| formula | system | theory | DOS near EF (about ±0.2 eV) [states/eV per atom] |
|---|---|---|---|
| nickel monosilicide (NiSi) | thin (001)-oriented layer, about 8 Å thick, with Pd for the outermost Ni | r2SCAN | 0.395 |